Simulation summary

BAs (space group F-43m) doped with C to 1.1×10²¹ cm⁻³ (3.12% substitution of As) (periodic array of neutral dopants, at the undoped r2SCAN lattice, no spin-orbit coupling) was studied in TASK on r2SCAN geometries (remark: the same calculation in HSE06 missed its lab check), where its optical effective mass of the valence-band holes equals 0.316 m₀ and its Drude plasma frequency equals 2.23 eV. 3C-SiC (F-43m) with B on 1.56% of the Si sites (7.6×10²⁰ cm⁻³) (periodic array of neutral dopants, at the undoped r2SCAN lattice, no spin-orbit coupling) was studied in HSE06 on r2SCAN geometries (remark: this method missed its lab check), where its optical effective mass of the valence-band holes equals 0.682 m₀ and its Drude plasma frequency equals 1.24 eV.